formula & case & method & remark & E$_{max}$ of the proposed path vs. gas-phase reactant [eV] \\
\hline
the reaction Co(Me-amd)2* → Co(Me-amd)* + Me-amd* on Co/Si-terminated CoSi(100) precovered with 6.4 Cl per nm² & 1.56 nm² cell, Me-amd: N,N'-dimethylacetamidinate & r2SCAN+rVV10//rev-vdW-DF2 & the same calculation in rev-vdW-DF2 missed its lab check on clean surfaces' barriers; the barrier may be far too high, as the path may not begin at the reactant's lowest pose; no saddle, and the path may rise further; the slab's lower magnetic state isn't used; may be bound too weakly, as this method favours another spin; DFT didn't follow the whole path & -2.34 \\